Calculated properties

## amorphous InGaZnO4 quenched at 3 K/ps, O atom (bonded to 2 Ga and 1 Zn; 3.72 Å from the defect) at an O vacancy holding two H (charge +2; as one H on metal and a hydroxyl; the missing O was bonded to 2 In, 1 Ga and 1 Zn; nearest metals Ga at 1.9 Å, Zn at 2.1 Å, In at 2.3 Å, In at 2.5 Å and Zn at 3.3 Å)
HSE06 on r2SCAN geometries results
remark: such values missed their lab check; a learned potential made the glass; the sign means little, as η is near 1
electric quadrupole coupling constant C_Q of the O-17 nucleus: 3.34 MHz